Simulation summary

Formula	Symmetry	Case	Method	Remark	Result
C2H6N10S2	P-1	-1% biaxial strain in the (001) plane	rVV10	-	energy relative to the unstrained cell 0.340 meV/atom; mean in-plane stress, positive in tension -0.496 GPa
MgCd3Te4	I-42m	+0.75% biaxial strain in the (110) plane	PET-OMat-S (machine-learned potential)	-	energy relative to the unstrained cell 0.784 meV/atom; mean in-plane stress, positive in tension 0.449 GPa
monoclinic Al<sub>7</sub>Cu<sub>6</sub>Co	P2/m	+1.5% biaxial strain in the (001) plane	GGA-PBEsol	doubtful	energy relative to the unstrained cell 1.803 meV/atom
In4BAs3Sb2	R3m	+1% biaxial strain in the (11-20) plane	r²SCAN	-	energy relative to the unstrained cell 1.732 meV/atom; mean in-plane stress, positive in tension 1.093 GPa
tetragonal CrN	I4/mmm	-1% biaxial strain in the (110) plane	PET-OMat-S (machine-learned potential)	-	energy relative to the unstrained cell 2.869 meV/atom; mean in-plane stress, positive in tension -5.729 GPa
Na3TaF8	C2/c	+2% biaxial strain in the (100) plane	r²SCAN	-	energy relative to the unstrained cell 1.747 meV/atom; mean in-plane stress, positive in tension 1.474 GPa
gamma-PbGe<sub>4</sub>O<sub>9</sub>	-	+2.4% uniaxial strain along [100]	PET-MAD-S 1.6 (machine-learned potential)	-	energy relative to the unstrained cell 2.937 meV/atom; uniaxial stress, positive in tension 3.059 GPa
cubic AlCoMn<sub>2</sub>	F-43m	+1.5% biaxial strain in the (110) plane	MACE-MPA-0 (machine-learned potential)	-	energy relative to the unstrained cell 4.481 meV/atom; mean in-plane stress, positive in tension 3.969 GPa
InGeTe3	R-3	-3% biaxial strain in the (0001) plane	rev-vdW-DF2	-	energy relative to the unstrained cell 16.08 meV/atom; mean in-plane stress, positive in tension -2.778 GPa
Cr2FeGaN	P4/mmm	+2.4% biaxial strain in the (001) plane, other dimensions held	MACE-MPA-0 (machine-learned potential)	-	energy relative to the unstrained cell 10.95 meV/atom; mean in-plane stress, positive in tension 5.758 GPa
monoclinic NbLaO<sub>4</sub>	-	+2.25% shear strain between [100] and [010]	GGA-PBEsol	-	energy relative to the unstrained cell 0.987 meV/atom; shear stress 1.029 GPa
rock-salt GaN	-	-1.5% biaxial strain in the (110) plane	DFT-LDA	-	energy relative to the unstrained cell 7.917 meV/atom; mean in-plane stress, positive in tension -9.045 GPa
Nb15V	Cmmm	+4.5% shear strain between [001] and [100]	GFN1-xTB (tight binding)	-	energy relative to the unstrained cell 5.333 meV/atom; shear stress 2.274 GPa
monoclinic SnBa<sub>2</sub>Te<sub>3</sub>	C2/c	-1.5% biaxial strain in the (001) plane	MACE-MPA-0 (machine-learned potential)	-	energy relative to the unstrained cell 3.283 meV/atom; mean in-plane stress, positive in tension -0.872 GPa
monoclinic Zn<sub>2</sub>Cd<sub>3</sub>Te<sub>5</sub>	Cm	+1.6% biaxial strain in the (100) plane, other dimensions held	PET-OMAD-S (machine-learned potential)	-	energy relative to the unstrained cell 4.883 meV/atom; mean in-plane stress, positive in tension 1.481 GPa
La3CuSnSe7	P63	+1% biaxial strain in the (0001) plane	GGA-PBEsol	-	energy relative to the unstrained cell 1.351 meV/atom; mean in-plane stress, positive in tension 0.883 GPa
trigonal Mo<sub>2</sub>WS<sub>2</sub>Se<sub>2</sub>Te<sub>2</sub>	P3m1	-2% biaxial strain in the (0001) plane	PET-OMat-S+D3(BJ) (machine-learned potential)	-	energy relative to the unstrained cell 11.94 meV/atom; mean in-plane stress, positive in tension -4.734 GPa
NiAl3	Pmmm	-2.4% biaxial strain in the (010) plane	PET-OMAD-S (machine-learned potential)	-	energy relative to the unstrained cell 10.60 meV/atom; mean in-plane stress, positive in tension -5.291 GPa
trigonal Al<sub>2</sub>In<sub>4</sub>P<sub>5</sub>As	P3m1	+0.8% biaxial strain in the (0001) plane	GFN1-xTB (tight binding)	-	energy relative to the unstrained cell 1.131 meV/atom; mean in-plane stress, positive in tension 0.906 GPa
hexagonal Ni<sub>5</sub>Ir	P-62m	+1.5% biaxial strain in the (0001) plane, other dimensions held	DFT-LDA	-	energy relative to the unstrained cell 9.224 meV/atom; mean in-plane stress, positive in tension 8.603 GPa
monoclinic CuCo<sub>5</sub>	P2/m	+3% biaxial strain in the (010) plane	MEAM (force field)	-	energy relative to the unstrained cell 17.44 meV/atom; mean in-plane stress, positive in tension 8.595 GPa
tetragonal Na<sub>2</sub>CsSbSe<sub>4</sub>	I-42m	+0.8% uniaxial strain along [100]	MACE-MPA-0 (machine-learned potential)	-	energy relative to the unstrained cell 0.172 meV/atom; uniaxial stress, positive in tension 0.188 GPa
CuIn5	P4/mmm	-4.5% biaxial strain in the (100) plane	vdW-DF3-opt1	doubtful	energy relative to the unstrained cell 19.21 meV/atom
orthorhombic AlPt<sub>2</sub>	Pnma	+2.4% biaxial strain in the (010) plane	r²SCAN	doubtful	energy relative to the unstrained cell 13.30 meV/atom